Within transition-state theory with Eckart tunneling on PW6B95-D3(BJ)//ωB97X-D3(BJ), the gas-phase abstraction W((CH3)3CN)2(N(CH3)2)2 + OH → W(CH3C(CH2)(CH3)N)((CH3)3CN)(N(CH3)2)2 + H2O (remark: not checked against measurements; overstated, as the saddle lies below the reactants) is found to have a log10 k at 100 °C (high-pressure limit, k in cm³ molecule⁻¹ s⁻¹) of -11.1, a log10 k at 200 °C (high-pressure limit, k in cm³ molecule⁻¹ s⁻¹) of -11.6, a log10 k at 300 °C (high-pressure limit, k in cm³ molecule⁻¹ s⁻¹) of -11.9 and a log10 k at 400 °C (high-pressure limit, k in cm³ molecule⁻¹ s⁻¹) of -12.0.

The (110) face of tetragonal Pt₂Si (I4/mmm) (16.7 Å slab, with a stepped cut in a cell of 5.58 × 5.96 Å, for the Si atom 2.36 Å below the outermost atom) was studied in DFT (r2SCAN), where its Bader charge equals 1.62 e and its shortest Si-Pt interatomic distance equals 2.433 Å.

A Zn atom (bonded to 4 O; 2.44 Å from the defect) at interstitial H (charge -1; as a hydroxyl; nearest metals Ga at 2.4 Å, Zn at 2.4 Å, Zn at 2.5 Å, Zn at 2.6 Å and Zn at 2.7 Å) in amorphous Ga-Zn oxide (Ga:Zn = 1:2) was studied in DFT (r2SCAN) (remark: not checked against measurements; a learned potential made the glass; metals trap two of the electrons, and in HSE06 such forms are almost never as stable as charge +1; without the cell's charged background, about 0.2 eV higher per unit of positive charge; with the core hole its sign may differ), where its initial-state Zn 1s binding energy relative to the average for zinc in the defect-free film equals 0.23 eV and its initial-state contribution to the Zn 1s binding energy shift, referenced to the same atom with no defect present equals 0.79 eV.

Within r2SCAN with a full core hole, an O atom (neighbours Ga at 1.90 Å (which has 6 O), Ga at 2.00 Å (6 O), In at 2.14 Å (5 O)) in amorphous phase of In-Ga-Zn-O with 1:4:1 cation stoichiometry (defect-free, quenched sample 2, 1 eV broadening, energy scale calibrated to ZnO's measured peak) (remark: such values missed their lab check; a learned potential made the glass) is found to have an O K-edge XANES onset energy at σ = 0.25 Mb of 531.97 eV, a centroid energy of the O K-edge absorption spectrum between 528 and 548 eV of 538.81 eV, an O K-edge XANES peak energy (peak 1 of 3) of 534.8 eV, an O K-edge absorption peak energy (2nd of 3 peaks) of 539.3 eV and an energy of the 3rd of 3 peaks in the O K-edge XAS spectrum of 544.8 eV.

An O atom (neighbours Ga at 1.84 Å (which has 4 O), Ga at 1.86 Å (4 O), Ga at 1.87 Å (3 O); 2.72 Å from the defect) at interstitial H (charge -1; as H on metal; nearest metals Ga at 1.5 Å, Ga at 2.6 Å, Ga at 2.6 Å, Ga at 2.7 Å and Ga at 3.4 Å) in am-Ga₂O₃ was studied in LAK ΔSCF on r2SCAN geometries (remark: not checked against measurements; a learned potential made the glass; usually not the lowest form at this charge; without the cell's charged background, about 0.2 eV higher per unit of positive charge), where its O 1s XPS binding energy shift vs. the mean over O atoms in the defect-free film equals 0.08 eV.

Within DFT (r2SCAN), BN in the cubic F-43m structure with 3.12% of the N atoms replaced by O (2.7×10²¹ cm⁻³) (periodic array of neutral dopants, at the undoped r2SCAN lattice, no spin-orbit coupling) (remark: not checked against measurements) is found to have a conduction band edge shift ΔE_c on doping (lowest split level) of -0.619 eV, a spectral weight of the lowest CBM-derived level of 31 %, a doping-induced shift of the second-lowest level of the split conduction band edge of 0.088 eV and a spectral weight of the second-lowest level formed by splitting of the conduction band edge E_c of 67 %.

Within DFT (r2SCAN), cubic BaF₂ (Fm3̄m) (fluorite-type structure, in shear on (111) along [11-2], other stresses relaxed) is found to have a ΔV/V_0 at shear strain γ = 1.4% of 0.0 %, a ΔV/V_0 at shear strain γ = 3.5% of 0.0 %, a ΔV/V_0 at shear strain γ = 7% of -0.1 %, a ΔV/V_0 at shear strain γ = 10.5% of -0.2 %, a ΔV/V_0 at shear strain γ = 14% of -0.2 % and a ΔV/V_0 at shear strain γ = 17.5% of -0.3 %.

MoO₂F₂* on CH₃-precovered Mo(110), 7.1 CH₃ nm⁻² (1.12 nm² cell) was studied in r2SCAN+rVV10//rev-vdW-DF2 (remark: the same calculation in rev-vdW-DF2 missed its lab check on clean surfaces; it may split as it lands), where its change in E_ads with respect to the pristine surface (positive = less strongly bound) equals 0.96 eV.

Within transition-state theory on HSE06-D3(BJ)//r2SCAN+rVV10 with a ωB97M-V cluster correction, the reaction N-H* + Si2H6 → N-SiH2(SiH3)* + H2 (first ligand exchange) on β-phase Si₃N₄(0001) at coverages of 6.0 NH₂ nm⁻² and 6.0 NH nm⁻² (1.50 nm² cell) (remark: r2SCAN+rVV10 missed its lab check on barriers) is found to have a log10 of the reaction rate per free site (s⁻¹) from the gas phase at 1 Torr and 100 °C of -12.8, a log10 of the reaction rate per free site (s⁻¹) from the gas phase at 1 Torr and 200 °C of -9.8, a log10 of the reaction rate per free site (s⁻¹) from the gas phase at 1 Torr and 300 °C of -7.9, a log10 of the reaction rate per free site (s⁻¹) from the gas phase at 1 Torr and 400 °C of -6.5, a log_10 k(100 °C) for barrier crossing by the adsorbed reactant (k in s⁻¹) of -7.2 and a log_10 k(200 °C) for barrier crossing by the adsorbed reactant (k in s⁻¹) of -3.2.

Within ωB97X-D3(BJ), the SiH₂Cl₂ + PH₃ → PH₂SiHCl₂ + H₂ protolysis transition state in the gas phase (singlet path) is found to have an unsigned imaginary frequency ν_i of 1608 cm⁻¹, a r_H–P (extra reactant–reactant bond) of 2.17 Å, a Mayer bond order (MBO) of the additional H–P bond linking the reactants of 0.15 and a Hirshfeld partial charge summed over the first reactant's atoms of -0.23 e.

solid Cr(C6H5F)(CO)3 (C6H5F has SMILES Fc1ccccc1) (molecular crystal, space group P21/c, 4 formula units per primitive cell) was studied in PBE0-D4//rev-vdW-DF2 (remark: the same calculation in rev-vdW-DF2 missed its lab check on differences between like compounds), where its ΔE_sub (static, no vibrations) equals 96.1 kJ/mol, its ΔH_sub(298 K) equals 90.0 kJ/mol and its DFT-D4 dispersion term in the electronic sublimation energy equals 81.5 kJ/mol.

Within rev-vdW-DF2, O at a subsurface interstitial site of Al-terminated RuAl(100) (the most weakly bound atom of an adsorbed layer of 5.6 O atoms/nm² (4 per cell), with the others left on the surface, most stable site 2.15 to 4.3 Å deep) (remark: this method missed its lab check on pure metals) is found to have a ΔE vs. O(ads) of 2.70 eV.

the isolated Al adatom on Os(0001) at an A step (square microfacet) was studied in transition-state theory on r2SCAN+rVV10 (remark: this method missed its lab check on barriers), where its downhill hop rate across the step edge, per path, 25 °C equals 1.1e+10 s⁻¹, its downhill hop rate across the step edge, per path, 100 °C equals 3.7e+10 s⁻¹ and its downhill hop rate across the step edge, per path, 250 °C equals 1.4e+11 s⁻¹.

the aqueous conversion of [Ru(C4H3O6)(OH)(H2O)2] (octahedral, triplet, ligand bound by 1 alcohol O and 2 carboxyl O, protonated at alcohol O) to [Ru(C4H4O6)(OH)2(H2O)] (trigonal bipyramidal, singlet, ligand bound by 1 alcohol O and 1 carboxyl O, protonated at alcohol O and carboxyl O) (balanced by liquid water; ligand, in any protonation state: L-tartrate) was studied in PBE0-D3(BJ)/SMD//B3LYP-D4 with no outer waters (remark: not checked against measurements), where its change in standard Gibbs free energy at 25 °C equals 15.3 kJ/mol.

a layer of adsorbed C₂H₅ on the Al/Cu-terminated (001) facet of η2-CuAl (lattice axes ordered b < c < a) (1.23 nm² cell) was studied in rev-vdW-DF2 (remark: not checked against measurements; the surface itself rearranges; at best metastable in rev-vdW-DF2; a forced packing, past saturation; may be far too high, as forms that rebuild the surface were set aside), where its E_f per adsorbate at 9.7 nm⁻² (average, referenced to CH₄(g) and H₂(g)) equals 1.82 eV.

H abstraction from CH₃OH* forming CH₂OH* and H* on Ir(211) functionalized with 1.6 acac per nm² (1.82 nm² cell, acac: acetylacetonate) was studied in harmonic transition-state theory on optB88-vdW//rev-vdW-DF2 (remark: the same calculation in rev-vdW-DF2 missed its lab check on clean surfaces' barriers; the layer has a lower arrangement that the search missed; the layer rearranges into a higher form than its reference, and a lower one may exist; the search may have missed a lower arrangement of the layer), where its log10 of the forward rate constant in s⁻¹ at 200 °C equals 6.1, its log10 of the forward rate constant in s⁻¹ at 300 °C equals 7.1, its log10 of the forward rate constant in s⁻¹ at 400 °C equals 7.9 and its lg(k_rev/s⁻¹) at 300 °C, site-normalised, unit coverages equals 2.4.

Within hybrid DFT (HSE06), a defect pair of a K interstitial defect and a Zr atom occupying a Si lattice site in α-quartz SiO₂ (P3₂21) (charge 0, spin 1/2, about C1 symmetry, nucleus: O with 1 Si at 1.58 Å and 1 Zr at 1.98 Å, 1.98 Å from the atom with the most spin) (remark: this charge is never the stable one) is found to have a smallest-magnitude principal value of the ¹⁷O hyperfine tensor of 1.44 MHz, a ¹⁷O A-tensor eigenvalue of intermediate magnitude of 2.40 MHz, a ¹⁷O principal hyperfine coupling constant (largest in magnitude) of -5.76 MHz and a core contribution to the ¹⁷O Fermi contact term of 1.04 MHz.

Within DFT (r2SCAN), Ir on In's site in InAl7N8 (Cm) (an ordered alloy) is found to have an Ir–N nearest-neighbour bond length for charge +2 of 1.93 Å, a displacement of Ir from the lattice site in charge state +2 of 0.12 Å, an Ir–N nearest-neighbour bond length for charge +1 of 1.97 Å, a displacement of Ir from the lattice site in charge state +1 of 0.17 Å, an Ir–N nearest-neighbour bond length for charge 0 of 2.02 Å and a displacement of Ir from the lattice site in charge state 0 of 0.12 Å.

Within r2SCAN ΔSCF on r2SCAN+rVV10 geometries, a Ta atom (in a molecule with no bond to the surface; bonded to 5 N) of intact adsorbed Ta(NMe2)5 on H-terminated Si(100)-(2×1) (one H per dimer atom) (coverage 0.85 per nm²) (remark: not checked against measurements; less sure for a transition metal in a compound) is found to have a Ta 4f7/2 BE shift referenced to Ta bonded to 5 N in the free pentakis(dimethylamino)tantalum molecule of -0.68 eV, an initial-state part of the Ta 4f7/2 shift (relative to Ta bonded to 5 N in gaseous Ta(NMe2)5) of 0.28 eV and a final-state (screening) part of the Ta 4f7/2 shift (relative to Ta bonded to 5 N in gaseous Ta(NMe2)5) of -0.96 eV.

A defect pair of a F interstitial defect and a Mn atom occupying a Ga lattice site in GaN (charge +1, spin 1, about Cs symmetry, nucleus: F with 1 Mn at 1.85 Å and 2 Ga at 2.03 Å, part of the defect, 1.85 Å from the atom with the most spin) was studied in hybrid DFT (HSE06) (remark: may be spin-contaminated; in a test radical the isotropic part was over 25% off the all-electron value), where its ¹⁹F principal hyperfine coupling constant (smallest in magnitude) equals 3.64 MHz, its intermediate-magnitude principal value of the ¹⁹F hyperfine tensor equals 27.1 MHz, its ¹⁹F principal hyperfine coupling constant (largest in magnitude) equals 30.2 MHz and its core contribution to the ¹⁹F Fermi-contact hyperfine coupling equals 16.5 MHz.

Vanadium (V, which isn't a vacancy) on Si's site next to a vacancy of Si in 4H-SiC (P63mc) (4H polytype, charge -1, spin 1, on the hexagonal site of Si and the quasi-cubic site of Si, about Cs symmetry, nucleus: Si with 4 C at 1.84 to 1.90 Å, 1.84 Å from the atom with the most spin, mean of 2 alike) was studied in PBEsol on HSE06 geometries (remark: the isotropic part lacks core polarization), where its ²⁹Si isotropic hyperfine coupling constant equals 9.02 MHz and its anisotropic HF interaction constant b for ²⁹Si (defined by A∥ = a + 2b) equals -0.39 MHz.

the aqueous oxidation of the Si-Si bond of SiH(NH2)2-SiH3 (a cluster model of silicon-rich nitride) by H2O2 (3 further explicit waters, etchant at 1 mol/L, an alternative to the lowest path found, multistep oxidation) was studied in r2SCAN-D4/SMD//B3LYP-D4 (remark: this method missed its lab check), where its ΔG‡ at 25 °C (maximum rise in G from the reactants or any prior minimum) equals 49.7 kJ/mol.

An In atom (with a share of the trapped electrons; neighbours O at 2.14, 2.18, 2.20 and 2.51 Å; nearest metal Ga at 2.67 Å; 1.65 Å from the defect) at an O vacancy (charge 0; the missing O was bonded to 1 In and 2 Ga; nearest metals Ga at 1.5 Å, In at 1.6 Å, Ga at 2.6 Å, Ga at 3.3 Å and In at 3.4 Å) in amorphous ternary oxide containing indium and gallium in a mole ratio of 1 to 1 was studied in DFT (r2SCAN) (remark: such values missed their lab check, which had only other elements; a learned potential made the glass), where its C_Q(¹¹⁵In) equals -278 MHz and its quadrupolar asymmetry parameter η_Q equals 0.87.

Within r2SCAN with HSE06 band edges, a H interstitial defect in orthorhombic MgZnO₂ (Pmc2₁) (an ordered alloy) (remark: a lower state may be missing; the host's gap may be too narrow) is found to have an E(+1/-1) - E_VBM of 3.69 eV and an E_CBM - E(+1/-1) of 0.17 eV.